Sc$_{8}$AlInBi$_{2}$N$_{4}$ in #44, biaxially strained by +1% in the (001) plane / r2SCAN / density of states N(E) averaged over approximately E$_{F}$ ± 0.4 eV: 0.464 states/eV per atom / E$_{strained}$ − E$_{unstrained}$: 2.123 meV per atom / mean in-plane stress σ$_{∥}$ (positive = tensile): 1.961 GPa